DFT results

compound	symmetry	system	method	remark	result	lab value
La2FeRhO6	R-3	-	r²SCAN	-	volume 12.2 Å³ per atom	-
In3Ga4AlAs8	Pm	+1% biaxial strain in the (010) plane	PET-OMat-S (machine-learned potential)	-	energy relative to the unstrained cell 1.860 meV/atom; mean in-plane stress, positive in tension 1.121 GPa	-
CdCu	P4/mmm	-	SevenNet-l3i5 (machine-learned potential)	-	volume 16.5 Å³ per atom	-
KCl2	C2/m	-	rev-vdW-DF2	-	bulk modulus 15 GPa	-
TiSnPt10P2	I4/mmm	-	HSE06	-	calculated band gap 0.00 eV	-
Co2NiRuAl4	Pmm2	-	optB88-vdW	doubtful: it includes the strain energy of another functional's geometry	energy of formation -0.65 eV per atom	-
chalcopyrite CdSiAs2	-	-	PBEsol0	-	calculated smallest direct gap 1.994 eV	band gap 1.52 eV
Sn3GeC10	R3m	-	r²SCAN	-	density of states within about 0.4 eV of the Fermi level 0.081 states/eV per atom	-
NpSi2	C2/c	+4.5% biaxial strain in the (001) plane, other dimensions held	LDA	-	density of states within about 0.4 eV of the Fermi level 2.113 states/eV per atom	-
Sr2SI2	P-3m1	-	rev-vdW-DF2	-	bulk modulus 19 GPa	-
SnGe4Te5	Cm	-2% uniaxial deformation along [100]	mBJ	doubtful	mean electron mass 0.08 electron masses	-
Ca2Ir2Al	Immm	+1.5% uniaxial deformation along [001]	r²SCAN	-	lattice constant a 3.947 Å; lattice constant b 5.694 Å; lattice constant c 9.206 Å; density 7.891 g/cm³; mean distance to the nearest neighbour 2.711 Å; shortest distance from Ir to its first shell of neighbours 2.507 Å	-
Al2PAs	P-4m2	lattice parameters set to Ga2PAs values	GW (G0W0 from PBE)	-	calculated band gap 2.09 eV	-
In2AsSb	F-43m	-	PET-OMat-S (machine-learned potential)	-	energy relative to the R3m order 0.040 meV/atom	-
KNa2AgO2	I4/mmm	-	MS0	-	volume 17.4 Å³ per atom	-
Co2Cu2Ni	P-1	ordered P-1 structure with 50% unlike-atom pairs	PBEsol	-	volume 10.8 Å³ per atom	-